crystal & space group & system & functional & strain averaged over the two transverse directions [%] \\
\hline
BiNiPd$_6$ & P4/mmm, tetragonal & uniaxial [001] strain of +1% & GGA-PBEsol & -0.433 \\
Cr$_4$V$_3$ & R-3, rhombohedral & uniaxial [0001] strain of -0.5% & r²SCAN & 0.206 \\
Ca$_3$CuN$_2$O & P4/mmm, tetragonal & uniaxial [001] strain of +2% & r²SCAN & -0.440 \\
In$_{5}$GaAlN$_{7}$ & R3m & -0.5% axial strain in the [0001] direction & r²SCAN & 0.098 \\